Calculations on the (100) surface of ScPd4Au3 (I4/mmm) (6.1 Å film) with PBEsol yield an E_vac − E_F of 4.87 eV.